DFT results

We ran DFT (r2SCAN) on a two-dimensional structure of molybdenum disulfide (180°-twisted bilayer with S in the hollow position) and found that its ionisation energy is 5.59 eV.